{"formula": "Al8CuPt2Ru", "sg": "P422", "case": "point defect Co(Pt) (next to 8 Al and 2 Cu), site fraction 1/8", "xc": "r2SCAN meta-GGA", "remark": "doubtful: the cells may differ in a second way, such as a distortion that only some of them made, so their differences needn't come from the stated change", "electronic DOS in a window of about ±0.4 eV centered on the Fermi energy [states/eV per atom]": 0.366}
{"formula": "Pt3YP", "sg": "Pm", "xc": "MS-B86bl", "electronic DOS in a window of about ±0.4 eV centered on the Fermi energy [states/eV per atom]": 0.456}